DFT results

Crystal & Case & Theory & Remark & Result \\
\hline
hcp Ru(10$\bar{1}$0) after random deposition of 7.6 C atoms per nm² and a subsequent anneal & mean of 2 samples, cut with its top layer 0.78 Å above the next, 92 Å² surface cell & r²SCAN & - & average interfacial Ru-C bond length (added atoms to substrate) 2.00 angstrom \\
hcp Ru(11$\bar{2}$0) surface covered by a thin SiOCH layer quenched from the melt & layer of 58 atoms per nm², mean of 2 samples, 80 Å² surface cell & r²SCAN & a learned potential made the layer; some of the deposited atoms didn't stay & average interfacial Ru-C bond length (added atoms to substrate) 2.08 angstrom; average interfacial Ru-H bond length (added atoms to substrate) 1.85 angstrom; average interfacial Ru-O bond length (added atoms to substrate) 2.15 angstrom; average interfacial Ru-Si bond length (added atoms to substrate) 2.54 angstrom \\